Calculated properties

Formula & Symmetry & System & Method & Remark & Result \\
\hline
ordered In₀.₅Ga₀.₅BAs₂ & P1, #1 & (010) facet, 9.2 Å thick film & r²SCAN & - & theoretical minimum direct band gap 0.855 eV \\
Hf2TlC & P63/mmc & (10-10) surface, 8.6 Å film & PBEsol & - & density of states within about 0.2 eV of the Fermi energy 0.566 states/eV per atom \\
W₂CuCaO₈ & P1̄, #2 & neutral Cu-on-W antisite, 36-atom host supercell, chemical potentials taken from the elemental phases & r²SCAN & - & defect formation energy 11.1 eV \\
CuCo₈ & I4/mmm, #139 & - & PBEsol & - & E_form 0.1 eV per atom \\
CrRb₃H₆ & Fm3̄m, #225 & (110) facet, 12.3 Å thick film & PBEsol & - & surface energy 0.3 J/m2 \\
Mn2GeI6 & P-31m & sheet, 2 layers & HSE06 & not the ground state & theoretical energy band gap 3.4 eV \\
SrMgGa4 & P6/mmm & (11-20) surface, 9.1 Å film & mBEEF & - & WF 3.8 eV \\
Ni₂PdSc₃ & P4/mmm, #123 & (101) facet, 12.0 Å thick film & r²SCAN & - & surface energy 1.8 J/m2 \\
Al₄NP₂As & Pmm2, #25 & neutral missing P atom (site 2 of 2), supercell of 32 atoms & vdW-DF & doubtful & theoretical maximum gap around the Fermi energy 0.257 eV \\
Ag₂Au₃Pt₂ & C2/m, #12 & (100) facet, 9.5 Å thick film & HSE06 & - & density of states within about 0.2 eV of the Fermi energy 0.281 states/eV per atom \\
SnNb₂Ti & P4₂/mmc, #131 & neutral missing Sn atom, supercell of 32 atoms & r²SCAN & doubtful: the average over energy may be far from the value at the Fermi level itself, and can even change the other way & density of states within about 0.4 eV of the Fermi energy 1.207 states/eV per atom \\
GeS & - & sheet & PBEsol & doubtful & electron affinity χ 4.1 eV \\
SnVSe₄ & C2/m, #12 & - & HSE06+D3(BJ) & - & theoretical energy band gap 0.0 eV \\
Fe₂SrP₄ & I4/mmm, #139 & - & PBEsol+DMFT & - & largest long-lived d-shell local moment in the paramagnetic state 0.218 μ_B; largest unscreened (instantaneous) d-shell local moment 1.655 μ_B \\
SrHfP2O8 & C2/m & As substituting for P, 1 in 6 & r²SCAN & - & substitution energy E_sub 4.1 eV \\
CeCs₂Cl₆ & P3̄m1, #164 & (0001) facet, 18.0 Å thick film & HSE06 & - & theoretical energy band gap 3.4 eV \\
Al₅NiPt₂CuCo & Amm2, #38 & - & PBEsol & - & E_form -0.7 eV per atom \\
Co3Ge2 & R-3m & (10-11) surface, 8.3 Å film & MACE-MPA-0 (machine-learned potential) & - & surface energy 1.4 J/m2 \\
AlGa₅P₅Sb & Pmm2, #25 & neutral missing Ga atom (site 2 of 5), supercell of 24 atoms & LDA & doubtful & net μ_spin per cell 0.001 μ_B; maximum site-projected spin moment 0.000 μ_B \\
NaO₄I & C2/c, #15 & (001) facet, 11.7 Å thick film & r²SCAN & - & average distance from each atom to its closest neighbor 1.890 Å; distance between the top and bottom atomic planes of the slab 10.88 Å; minimum atomic pair distance r_min 1.770 Å \\
SrGeTeO6 & P312 & (11-20) surface, 5.1 Å film & r²SCAN & - & ionization energy 6.2 eV \\
Sn₂Ni₄Ca & I4/mcm, #140 & Ga replacing Sn, 1 of 8 replaced & r2SCAN+SOC & - & density of states within about 0.4 eV of the Fermi energy 0.663 states/eV per atom \\
Ta4CoP & I422 & neutral Ta-on-Co antisite, 24-atom cell, from the pure elements & r²SCAN & - & defect formation energy 3.4 eV \\
Mg2HgS3 & Fdd2 & - & HSE06 & - & atomic volume 24 Å3/atom \\
AuLa₃S₆ & P1̄, #2 & (110) facet, 10.7 Å thick film & EV93 & doubtful: the cells may differ in a second way, such as a distortion that only some of them made, so their differences needn't come from the stated change & electron affinity χ 4.1 eV \\
MnAg₃P₂O₈ & P1̄, #2 & - & N12 & - & maximum site-projected spin moment 3.555 μ_B \\
Ir4Al2InSn3 & Pm & - & r²SCAN & - & calculated density 11.84 g/cc; average distance from each atom to its closest neighbor 2.635 Å; a-axis length 5.472 Å; lattice parameter b 4.350 Å; c-axis length 7.624 Å; interaxial angle β in the conventional cell 90.32 deg \\
CeAgSi2 & Cmcm & (001) surface, 8.3 Å film & PBEsol & - & density of states within about 0.2 eV of the Fermi energy 1.941 states/eV per atom; spin polarization around the Fermi energy 60.30 %; maximum site-projected spin moment 0.733 μ_B \\
MoNbSeTe₃ & P3m1, #156 & - & r2SCAN+rVV10 & doubtful & density of states within about 0.4 eV of the Fermi energy 0.339 states/eV per atom \\
TlHF2 & I4/mcm & (100) surface, 5.9 Å film & r²SCAN & - & surface energy 0.2 J/m2 \\
BaTeSe₂ & C2/c, #15 & neutral Te-on-Se antisite, 32-atom host supercell, chemical potentials taken from the elemental phases & PBEsol & - & defect formation energy 0.4 eV \\
PtScY & P6̄2m, #189 & - & SCAN+rVV10 & - & density of states within about 0.2 eV of the Fermi energy 1.022 states/eV per atom \\